HISS run on interstitial C near the interface of nitrided SiO2 on the polar faces of 4H-SiC, 1.2 Å into the amorphous SiO2 from interface 1, the Si face, (0001), of 4H-SiC against nitrided SiO2, bonded to 1 C + 1 H at charge +2, bonded to 1 C + 1 H + 2 Si at charge -2 (remark: one site in one model; the defect moves or rebonds away from this site; the same calculation in HSE06 missed its lab check) finished: effective correlation energy U_eff at charge state 0 = 2.17 eV, effective correlation energy U_eff at charge state -1 = 0.04 eV